Calculated properties

With vdW-DF2, we obtain for Mo2N3 (No. 8) a calculated band gap of 0.0 eV. With r2SCAN meta-GGA, we obtain for In4Al4P6SbAs (Cm) a density of 4.056 g/cm³, a mean distance to the nearest neighbour of 2.461 Å, a lattice constant a of 27.02 Å, a lattice constant b of 4.084 Å, a lattice constant c of 7.073 Å and a β of the conventional cell of 94.98 °. With MACE-MPA-0 (machine-learned potential), we obtain for the point defect H_i^{0} in ZnO (No. 160) (32-site supercell, μ_O at the O-rich limit) a formation energy of 0.8 eV. With r2SCAN meta-GGA, we obtain for the (110) surface of AgCu (P4/mmm) (6.1 Å film) a mean distance to the nearest neighbour of 2.588 Å, a distance between the film's outermost nuclei of 4.106 Å and a shortest distance between two atoms of 2.383 Å. Calculations on Ag3In (P63/mmc) with r2SCAN meta-GGA yield a density of states within about 0.2 eV of the Fermi level of 0.295 states/eV per atom. Calculations on a (110)-oriented surface of YScIrZn (No. 216) (7.1 Å thin film) with r2SCAN meta-GGA yield a density of states within about 0.2 eV of the Fermi level of 0.713 states/eV per atom. Calculations on the point defect V_Mg^{0} (site 3 of 3) in ordered SrMg2Sn0.5Ge1.5 (No. 115) (30-atom supercell) with HSE06 hybrid DFT yield a density of states within about 0.4 eV of the Fermi level of 0.264 states/eV per atom. With HSE06 hybrid DFT, we obtain for the point defect Br_F (next to 2 Cd) in ordered RbMg0.5Cd0.5F3 (No. 123) (substitution level 1/18) a lattice constant a of 5.995 Å, a lattice constant c of 4.650 Å, a mean distance from the doped site to its 2 nearest neighbours of 2.593 Å and a change in volume per atom of 7.744 %. With HISS+SOC, we obtain for a (110)-oriented surface of La3Zn2Al (No. 123) (5.2 Å thin film) (remark: doubtful) a work function of 2.8 eV. With DFT (PBEsol), we obtain for the (100) surface of BaZrN2 (P4/nmm) (10.3 Å film) an ionization energy of 2.8 eV. Calculations on a (100)-oriented surface of Li3ClI2 (No. 44) (6.4 Å thin film) with BEEF-vdW yield a calculated smallest direct gap of 4.249 eV. Calculations on the point defect Au_Pt (site 2 of 3) in BaPt2P3 (No. 14) (substitution level 1/8) with DFT (PBEsol) yield a calculated gap between filled and empty levels of 0.000 eV. With HISS, we obtain for the (010) surface of AgGaTe2 (P21/c) (12.2 Å film) an electron affinity of 3.7 eV. Calculations on WIrRhAl (No. 139) with r2SCAN meta-GGA yield a bulk modulus of 282 GPa. With DFT (PBEsol), we obtain for PdPt7Sn (No. 44) a density of states within about 0.4 eV of the Fermi level of 0.959 states/eV per atom and an energy of mixing from Pd8Sn and Pt8Sn in the I4/mmm structure of -0.368 meV/atom. With DFT (PBEsol), we obtain for a (10-10)-oriented surface of Fe (No. 191) (4.5 Å thin film) a density of states within about 0.2 eV of the Fermi level of 1.188 states/eV per atom, a spin polarisation near the Fermi level of -32.07 % and a largest spin moment on one atom of 2.780 μB.